Computed values

## gas-phase ligand exchange Ru(C2H5)Cp(CO)2 + BH3 → RuHCp(CO)2 + BH2CH2CH3
PBE0-D3(BJ)//ωB97X-D3(BJ) results
remark: not checked against measurements
reaction enthalpy at 298 K: -84.3 kJ/mol

## gas-phase reaction Al(N(CH3)2)2(hfac) → Al(N(CH3)2)(hfac) + N(CH3)2, hfac: hexafluoroacetylacetonate
RPBE//PBE0-D3(BJ) results
remark: not checked against measurements
reaction enthalpy at 298 K: 240.6 kJ/mol

## the gas-phase ligand exchange Cu(Me-amd) + Si2H6 → CuH + CH3NC(CH3)N(CH3)SiH2SiH3, Me-amd: N,N'-dimethylacetamidinate
PBE0-D3(BJ)//ωB97X-D3(BJ) results
remark: not checked against measurements
reaction enthalpy at 298 K: -13.0 kJ/mol

## gas-phase reaction Mo(acac)3 → Mo(acac)2(CH3) + CH3C(O)CHCO, acac: acetylacetonate
r2SCAN+rVV10//PBE0-D3(BJ) results
remark: not checked against measurements
reaction enthalpy at 298 K: 315.1 kJ/mol

## the gas-phase reaction Ni(EtCp)2 → Ni(EtCp)(CH3) + cyclo[C(CH2)CHCHCHCH]
optB88-vdW//PBE0-D3(BJ) results
remark: not checked against measurements
reaction enthalpy at 298 K: 239.2 kJ/mol

## gas-phase reaction TaCl4(NEtMe) → TaHCl4 + MeN=CHMe
CCSD(T)//PBE0-D3(BJ) results
remark: not checked against measurements
reaction enthalpy at 298 K: 197.9 kJ/mol

## gas-phase reaction IrF3 → IrF2 + F
optB88-vdW//PBE0-D3(BJ) results
remark: not checked against measurements
reaction enthalpy at 298 K: 354.3 kJ/mol

## gas-phase reaction Zn(C2H5)F → Zn(C2H5) + F
optB88-vdW//PBE0-D3(BJ) results
remark: not checked against measurements
reaction enthalpy at 298 K: 534.9 kJ/mol

## metathesis reaction Ga(CH3)3 + BH3 → GaH(CH3)2 + BH2CH3 in the gas phase
ωB97M-V//ωB97X-D3(BJ) results
remark: not checked against measurements
reaction enthalpy at 298 K: -24.5 kJ/mol
Gibbs energy of reaction at 100 °C and 1 bar: -32.4 kJ/mol
Gibbs energy of reaction at 200 °C and 1 bar: -34.9 kJ/mol
Gibbs energy of reaction at 300 °C and 1 bar: -37.4 kJ/mol
Gibbs energy of reaction at 400 °C and 1 bar: -39.9 kJ/mol

## gas-phase silylation reaction RuCl2(CO)3 + Si2H6 → Ru(SiH3)Cl(CO)3 + SiH3Cl
ωB97M-V//ωB97X-D3(BJ) results
remark: not checked against measurements
reaction enthalpy at 298 K: -128.1 kJ/mol
Gibbs energy of reaction at 100 °C and 1 bar: -128.1 kJ/mol
Gibbs energy of reaction at 200 °C and 1 bar: -127.5 kJ/mol
Gibbs energy of reaction at 300 °C and 1 bar: -126.7 kJ/mol
Gibbs energy of reaction at 400 °C and 1 bar: -125.8 kJ/mol

## metathesis reaction SiHCl3 + SiH2Cl2 → SiCl4 + SiH3Cl in the gas phase
CCSD(T)//ωB97X-D3(BJ) results
remark: not checked against measurements
reaction enthalpy at 298 K: 7.5 kJ/mol

## the gas-phase reaction Rh(EtCp)(CO)2 + H2 → RhH(CO)2 + EtCpH
PBE0-D3(BJ) results
remark: not checked against measurements
reaction enthalpy at 298 K: 174.0 kJ/mol
reaction entropy at 298 K and 1 bar: 76 J/(mol K)

## the gas-phase reaction SiBr2(CH3)2 → SiBr(CH2)(CH3) + HBr
ωB97M-V//PBE0-D3(BJ) results
remark: not checked against measurements
reaction enthalpy at 298 K: 324.8 kJ/mol

## gas-phase ligand exchange Ni(CH2CHCH2)Cp + AlCl3 → NiCpCl + Al(CH2CHCH2)Cl2
ωB97M-V//ωB97X-D3(BJ) results
remark: not checked against measurements
reaction enthalpy at 298 K: 59.2 kJ/mol
Gibbs energy of reaction at 100 °C and 1 bar: 45.9 kJ/mol
Gibbs energy of reaction at 200 °C and 1 bar: 42.9 kJ/mol
Gibbs energy of reaction at 300 °C and 1 bar: 40.1 kJ/mol
Gibbs energy of reaction at 400 °C and 1 bar: 37.3 kJ/mol

## the gas-phase reaction Al(N(CH3)2)2(dmap) → AlH(N(CH3)2)(dmap) + CH3NCH2, dmap: 1-dimethylamino-2-propoxide
CCSD(T)//PBE0-D3(BJ) results
remark: not checked against measurements
reaction enthalpy at 298 K: 159.6 kJ/mol

## the gas-phase reaction Si(CH3)3(NHSi(CH3)3) + cyclo[NHSiH2NHSiH2] → Si(CH3)3(NHSiH2NHSiH2NHSi(CH3)3), second reactant: a molecular model of a silazane ring of two Si; surface modeled: silicon nitride
ωB97M-V//ωB97X-D3(BJ) results
remark: not checked against measurements; a structure keeps a stray imaginary mode
reaction enthalpy at 298 K: -110.2 kJ/mol
Gibbs energy of reaction at 100 °C and 1 bar: -48.3 kJ/mol
Gibbs energy of reaction at 200 °C and 1 bar: -30.3 kJ/mol
Gibbs energy of reaction at 300 °C and 1 bar: -12.3 kJ/mol
Gibbs energy of reaction at 400 °C and 1 bar: 5.7 kJ/mol

## gas-phase reaction AlH2(CH3) → AlH2 + CH3
RPBE//PBE0-D3(BJ) results
remark: not checked against measurements
reaction enthalpy at 298 K: 308.8 kJ/mol

## the gas-phase ligand exchange WCl6 + SiH2I2 → WCl5I + SiH2ClI
ωB97M-V//ωB97X-D3(BJ) results
remark: not checked against measurements
reaction enthalpy at 298 K: 0.2 kJ/mol
Gibbs energy of reaction at 100 °C and 1 bar: -7.5 kJ/mol
Gibbs energy of reaction at 200 °C and 1 bar: -9.4 kJ/mol
Gibbs energy of reaction at 300 °C and 1 bar: -11.3 kJ/mol
Gibbs energy of reaction at 400 °C and 1 bar: -13.1 kJ/mol

## the gas-phase reaction Y(iPr-fmd)3 + HF → YF(iPr-fmd)2 + HiPr-fmd, iPr-fmd: N,N'-diisopropylformamidinato
ωB97M(2)//PBE0-D3(BJ) results
remark: not checked against measurements
reaction enthalpy at 298 K: -16.2 kJ/mol

## gas-phase reaction Al(MeCp) → Al + MeCp
r2SCAN+rVV10//PBE0-D3(BJ) results
remark: not checked against measurements
reaction enthalpy at 298 K: 374.5 kJ/mol

## gas-phase reaction CH3CH2SH + SiH(NH2)3 → H2 + Si(NH2)3(SCH2CH3), second reactant: a molecular model of a hydride on nitride; surface modeled: silicon nitride
PBE0-D3(BJ)//ωB97X-D3(BJ) results
remark: not checked against measurements
reaction enthalpy at 298 K: -57.4 kJ/mol

## the gas-phase reaction Ba(acac)2 + H2O → Ba(OH)(acac) + Hacac, acac: acetylacetonato
CCSD(T)//PBE0-D3(BJ) results
remark: not checked against measurements
reaction enthalpy at 298 K: 107.7 kJ/mol

## gas-phase reaction Si(OtBu)4 + H2S → Si(OtBu)3(SH) + tBuOH
r2SCAN-D4//PBE0-D3(BJ) results
remark: not checked against measurements
reaction enthalpy at 298 K: 63.0 kJ/mol

## gas-phase reaction Hacac → CH3C(OH)CHCO + CH3, Hacac: acetylacetone (enol)
PBE0-D3(BJ) results
reaction enthalpy at 298 K: 370.1 kJ/mol
reaction entropy at 298 K and 1 bar: 157 J/(mol K)